DFT results

orthorhombic Ru5WTa6 (space group Immm) | DFT (r2SCAN) | ε″ (interband, 3 eV): 28 | ε″ (interband, 5 eV): 14